{"compound": "surface dissociation step SiCl₄* + * → SiCl₃* + Cl* on Ni/Si-terminated NiSi(111)", "method": "rev-vdW-DF2", "remark": "this method missed its lab check", "activation barrier from the adsorbed reactant [eV]": 0.52, "energy of the transition state relative to the gas-phase reactant [eV]": 0.11}
{"compound": "amorphous In-Ga-Zn-O (In:Ga:Zn = 10:1:1)", "system": "O atom (bonded to 3 In and 1 Zn at 2.08 to 2.52 Å), defect-free, quenched sample 3", "method": "HSE06 on r²SCAN geometries", "remark": "such values missed their lab check; a learned potential made the glass", "quadrupole coupling C_Q of ¹⁷O [MHz]": -2.75}
{"compound": "Co on the Ru site at the Σ3 (111)[1-10] symmetric tilt grain boundary of CsCl-type RuAl", "system": "1.62 solute atoms per nm²", "method": "DFT-LDA", "remark": "the functionals differ on the solute's moment", "magnetic moment of the Co solute [μB]": 0.00}
{"compound": "SiH₂I₂ + Zn(C₂H₅)₂ → SiHI₂CH₂CH₃ + ZnH(C₂H₅) (gas-phase ligand exchange)", "method": "PW6B95-D3(BJ)//ωB97X-D3(BJ)", "remark": "not checked against measurements", "activation enthalpy at 298 K (from separated reactants, singlet path) [kJ/mol]": 101.0}
{"compound": "amorphous In-Ga-Zn-O (In:Ga:Zn = 4:1:1)", "system": "H atom (neighbours In at 1.87 Å (which has 4 O), Zn at 2.18 Å (3 O), In at 2.30 Å (5 O); nearest O at 2.73 and 2.73 Å) at an O vacancy holding one H (charge +1; as H on metal; the missing O was bonded to 3 In and 1 Zn; nearest metals In at 2.0 Å, In at 2.2 Å, Zn at 2.3 Å, In at 2.4 Å and Zn at 3.2 Å)", "method": "HSE06 on r²SCAN geometries", "remark": "such values missed their lab check, which had only other elements; a learned potential made the glass", "quadrupole coupling C_Q of ²H [MHz]": 0.037, "field-gradient asymmetry η": 0.40}
{"compound": "the aqueous equilibrium [MoOCl(OH)3(H2O)]⁻ ⇌ [MoO2Cl(OH)2]²⁻ + H2O + H⁺", "method": "r²SCAN-D4/SMD//B3LYP-D4 with no outer waters and a literature proton hydration energy", "remark": "the same calculation in ωB97M-V/SMD missed its lab check; the method's mean absolute error on like measurements is 4.0 log units", "pKa at 25 °C": 13.9}
{"compound": "clean β-Si₃N₄(0001) surface", "system": "C atom (bonded to 3 H, and to Si of the surface) of intact adsorbed InMe3, coverage 0.67 per nm²", "method": "HSE06 ΔSCF on r²SCAN+rVV10 geometries", "remark": "not checked against measurements; the surface is metastable, as it has a lower form; partly dissociated, with a bond stretched by over 18%; at best metastable, as a reacted form is lower", "core-level C 1s binding-energy shift (relative to C bonded to 3 H and In in gaseous InMe3) [eV]": 0.32}
{"compound": "gaseous ruthenium tetroxide (RuO4)", "system": "Ru atom (bonded to 4 O), isolated molecule", "method": "PBEsol ΔSCF on r²SCAN+rVV10 geometries", "remark": "its lab check passed, but lacked some of these elements; functionals disagree widely; less sure for a transition metal in a compound", "core-level Ru 3d5/2 binding-energy shift (relative to Ru bonded to 10 C in gaseous RuCp2) [eV]": 9.13}
{"compound": "gas-phase electron-impact dissociative ionization V(O)H + e⁻ → O⁺ + VH + 2e⁻", "method": "PBE0-D3(BJ)//ωB97X-D3(BJ)", "remark": "not checked against measurements", "thermochemical threshold energy at 0 K [eV]": 19.89}
{"compound": "InGaZnO4 (R3m) with W on 11.1% of the In sites (1.4×10²¹ cm⁻³)", "system": "crystal with Ga and Zn in separate layers, periodic array of neutral dopants, at the undoped r2SCAN lattice, site symmetry m, no spin-orbit coupling", "method": "TASK on r²SCAN geometries", "remark": "not checked against measurements; dopant states pin the Fermi level, so the carrier count is an estimate", "mean energy of the majority-spin W d level in the conduction band (above the valence band edge) [eV]": 3.03, "bottom of the majority-spin W d level in the conduction band (above the valence band edge) [eV]": 2.62, "top of the majority-spin W d level in the conduction band (above the valence band edge) [eV]": 3.19, "filling of the majority-spin W d level in the conduction band [%]": 98, "share on W of the majority-spin W d level in the conduction band [%]": 77}
{"compound": "gaseous GaH(NMe2)2", "method": "PBE0-D3(BJ)", "Ga-H distance (centre to ligand) [Å]": 1.542, "Ga-N distance (centre to ligand) [Å]": 1.815, "intrinsic atomic orbital charge on the central Ga [e]": 0.75, "Bader charge on the central Ga [e]": 1.47}
{"compound": "elementary step H₂O₂* + * → OOH* + H* on W(110)", "method": "optB88-vdW//rev-vdW-DF2", "remark": "the same calculation in rev-vdW-DF2 missed its lab check; probably too high; only an estimate, as no saddle converged; a reactant or product has no intact minimum", "energy of the transition state relative to the gas-phase reactant [eV]": -1.58}